Calculated properties

Zn4InGaO7 (P6_3/mmc), (0001) in-plane biaxial strain of -2.4% by HSE06 -> calculated smallest direct gap 2.773 eV
In4GaAsP4 (R3m) by HSE06 -> calculated band gap 0.86 eV
Zr2Pd4HgAu (Cmmm) by r²SCAN+D3(BJ) -> volume 16.8 Å³ per atom
ordered Ga0.5Al0.5P (P-4m2) by mBEEF -> volume 20.4 Å³ per atom
SrSn2Bi (P4/mmm) by WC -> density of states within about 0.2 eV of the Fermi level 0.581 states/eV per atom
Y2ZnAlC (P4/mmm) by r2SCAN -> density of states within about 0.2 eV of the Fermi level 0.561 states/eV per atom
In3Al3Sb5As (P3m1) by PBEsol -> elastic constant C44 19.37 GPa, Poisson's ratio (Hill average) 0.294, Vickers hardness (empirical estimate) 3.562 GPa, longitudinal speed of sound in a polycrystal 4.021 km/s, transverse speed of sound in a polycrystal 2.174 km/s, elastic Debye temperature 230.6 K
ordered Ga0.5Al0.5As0.5Sb0.5 (P3m1) by TASK -> mean electron mass 0.28 electron masses
ordered Sr0.5Ca0.5Sb2 (P-1), (001) in-plane biaxial strain of +0.5% by PET-OMat-S (machine-learned potential) -> lowest optical phonon at the zone centre (negative if imaginary) 34.81 cm⁻¹
TiAs2 (P6_422) by PBEsol+DMFT -> largest lasting moment of a d shell in the paramagnet 0.071 μB, largest instantaneous moment of a d shell 1.629 μB, mass enhancement of the quasiparticles 1.113
Ti6N (Cmmm) by HSE06 -> density of states within about 0.2 eV of the Fermi level 0.341 states/eV per atom, shear modulus (Hill average) 100.4 GPa, Young's modulus (Hill average) 243.7 GPa, Poisson's ratio (Hill average) 0.214, longitudinal speed of sound in a polycrystal 7.619 km/s, transverse speed of sound in a polycrystal 4.596 km/s
MgRhCuGa (Pmmm) by HSE06 (remark: doubtful: it relaxed to a cell whose proportions differ from the given one's by over 8%) -> lowest optical phonon at the zone centre (negative if imaginary) 68.62 cm⁻¹